Calculations on a (110) thin film of LaYAgCu (≈8-Å-thick layer) with HSE06 yield a calculated bandgap energy of 0.00 eV.

Calculations on TiIrSi in Pnma with r²SCAN yield a calculated bandgap energy of 0.00 eV.

With r²SCAN, we obtain for the cubic ZrAuZn2 (110) surface in F-43m (t_film = 9.1 Å) a calculated bandgap energy of 0.00 eV.

Calculations on the (11-20) surface of HfCo2P2 in P-3m1 (12.7 Å film) with r²SCAN yield a calculated bandgap energy of 0.00 eV.

Calculations on the tetragonal Cr3B2 (101) surface in P4/mbm (t_film = 7.6 Å) with HSE06 yield a calculated bandgap energy of 0.00 eV. When bulk Cr3B2 (phase not stated) is measured, the band gap is 0 eV (metallic, no gap).

With HSE06, we obtain for the (010) surface of GaAl2Sb3 in Cc (19.5 Å film) a calculated bandgap energy of 1.16 eV.

With GGA-PBEsol, we obtain for the tetragonal PrZnSbO (100) surface in P4/nmm (t_film = 8.2 Å) a calculated bandgap energy of 0.00 eV.

With HSEsol, we obtain for Sc2Rh6B in Fm-3m a calculated bandgap energy of 0.00 eV.

Calculations on orthorhombic RbKAu2 in Amm2 with HSEsol yield a calculated bandgap energy of 0.19 eV.

With r2SCAN+D3(BJ), we obtain for the orthorhombic Ti2NbSi6 (001) surface in C222 (t_film = 13.1 Å) a calculated bandgap energy of 0.00 eV.

Calculations on the (001) surface of Sr5Zn2 in C2/c (8.1 Å film) with GGA-PBEsol yield a calculated bandgap energy of 0.00 eV.

With r²SCAN, we obtain for the (001) surface of MoPd12 in Im-3 (7.3 Å film) a calculated bandgap energy of 0.00 eV.